{"formula": "TiZrPb2O6", "sg": "I4mm, #107", "xc": "PBE", "remark": "doubtful: the cell and its end members may not have kept one structure", "energy of mixing ΔE_mix (reference states: PbTiO3 and PbZrO3, both in space group P4mm) [meV per atom]": 12.11}